Computed values

MS2 run on trigonal cadmium zinc sulfide CdZnS₂ [P3m1], (112̄0) facet, t_film = 7.9 Å finished: conduction band minimum below the vacuum level = 3.76 eV
DFT-LDA run on Sc3InAlN5 [I4mm], (110) surface, 4.4 Å film finished: conduction band minimum below the vacuum level = 3.27 eV
DFT-LDA run on rhombohedral scandium cadmium indium oxide ScCdInO₄ [R3m], (112̄0) facet, t_film = 6.8 Å finished: conduction band minimum below the vacuum level = 4.27 eV
DFT-LDA run on In4TeS3, sheet (remark: doubtful) finished: conduction band minimum below the vacuum level = 3.92 eV